Computed values

We ran r²SCAN on microcline (KAlSi<sub>3</sub>O<sub>8</sub>) and found that its highest polar LO phonon frequency is 1206 cm^-1.

We ran r²SCAN on orthorhombic AlSnO(BO<sub>3</sub>) [Pnma, #62] and found that its rms atomic displacement of aluminum per Cartesian direction at 298 K is 0.065 Å, its rms atomic displacement of tin per Cartesian direction at 298 K is 0.074 Å, its rms atomic displacement of boron per Cartesian direction at 298 K is 0.069 Å and its rms atomic displacement of oxygen per Cartesian direction at 298 K is 0.075 Å.